Calculated properties

InGaZnO4 in a low-density amorphous state at 5.24 g/cm³, O atom (bonded to 3 In; 3.18 Å from the defect) at interstitial H (charge -1; as a hydroxyl; nearest metals Zn at 2.5 Å, In at 2.7 Å, In at 2.7 Å, Zn at 3.1 Å and In at 3.3 Å)
functional: r²SCAN
remark: not checked against measurements; a learned potential made the glass; it may ionize in a larger cell; metals trap two of the electrons, and in HSE06 such forms are almost never as stable as charge +1; includes a lasting rearrangement of the glass; without the cell's charged background, about 0.2 eV higher per unit of positive charge; with the core hole its sign may differ
initial-state chemical shift of the O 1s binding energy from its mean in the defect-free film: -0.84 eV
O 1s binding energy shift in the initial-state approximation, relative to the same atom without the defect: -0.70 eV